According to r2SCAN+rVV10, polar orthorhombic (Pca21) ZrO2 with Er on 6.25% of the cation sites and compensating vacancies on 1.56% of the O sites ((001) film at +2% biaxial strain, one quasi-random Zr30Er2O63 cell) has an effective coordination number (ECN) of Er of 6.3, an average bond length lav of Er of 2.268 Å, an effective coordination number (ECN) of Zr of 6.5, an average bond length lav of Zr of 2.154 Å, an effective coordination number (ECN) of O of 3.3 and an average bond length lav of O of 2.158 Å.